Calculations on a (011)-oriented Au2BaGeS4 surface [No. 20] (AuS-terminated, with 3 S beneath) with r2SCAN meta-GGA yield a half the trace of the surface stress tensor (tensile positive) of 0.9 N/m. Calculations on the (001) surface of NaGaH4 [Cmcm] (ending in H over NaGaH2) with r2SCAN meta-GGA yield a half the trace of the surface stress tensor (tensile positive) of 0.2 N/m. With r2SCAN meta-GGA, we obtain for a (110)-oriented InAg2Mg surface [No. 225] (InAg2Mg-terminated, with InAg2Mg beneath) a half the trace of the surface stress tensor (tensile positive) of 2.0 N/m. With r2SCAN meta-GGA, we obtain for a (001)-oriented IrTaSi surface [No. 62] (Ir-terminated, with Si beneath) a half the trace of the surface stress tensor (tensile positive) of 4.0 N/m. With r2SCAN meta-GGA, we obtain for a (001)-oriented Ni4NbP16 surface [No. 15] (P-terminated, with P and NiP beneath) a half the trace of the surface stress tensor (tensile positive) of 1.4 N/m. Calculations on the (100) surface of BaSc2Bi2S [P4/mmm] (ending in half a plane of BaScS over ScBi2) with r2SCAN+rVV10 yield a half the trace of the surface stress tensor (tensile positive) of 0.6 N/m. With r2SCAN meta-GGA, we obtain for a (01-12)-oriented Sr3GeN3 surface [No. 148] (Sr-terminated, with N beneath) a half the trace of the surface stress tensor (tensile positive) of -0.2 N/m. With r2SCAN meta-GGA, we obtain for a (001)-oriented CuZr4O2 surface [No. 63] (terminated by a half-occupied layer of Zr, with O beneath) a half the trace of the surface stress tensor (tensile positive) of 1.4 N/m. Calculations on the (001) surface of BaCaGeS4 [P21/m] (ending in Ba over S) with r2SCAN+rVV10 yield a half the trace of the surface stress tensor (tensile positive) of 0.2 N/m. Calculations on a (010)-oriented orthorhombic Fe3B surface (Fe-terminated, with FeB beneath) with r2SCAN meta-GGA yield a half the trace of the surface stress tensor (tensile positive) of 2.4 N/m. Calculations on the (111) surface of ZnMn2Te4 [Fd-3m] (ending in half a plane of Mn over Zn) with r2SCAN+rVV10 yield a half the trace of the surface stress tensor (tensile positive) of -0.3 N/m. Calculations on a (001)-oriented Pd4Hf3P3 surface [No. 62] (Pd-terminated, with Pd2P beneath) with r2SCAN meta-GGA yield a half the trace of the surface stress tensor (tensile positive) of 1.4 N/m. With r2SCAN+rVV10, we obtain for a (100)-oriented HfSe3 surface [No. 11] (Se-terminated, with Se and Hf beneath) a half the trace of the surface stress tensor (tensile positive) of 0.1 N/m. Calculations on a (111)-oriented α-Sn surface (Sn-terminated, with Sn beneath) with r2SCAN meta-GGA yield a half the trace of the surface stress tensor (tensile positive) of 0.0 N/m. With r2SCAN meta-GGA, we obtain for a (101)-oriented MnB4 surface [No. 58] (B-terminated, with B and Mn beneath) a half the trace of the surface stress tensor (tensile positive) of 1.0 N/m. Calculations on a (100)-oriented TaTiN2 surface [No. 123] (terminated by a half-occupied layer of TaN, with TiN beneath) with r2SCAN meta-GGA yield a half the trace of the surface stress tensor (tensile positive) of 3.2 N/m.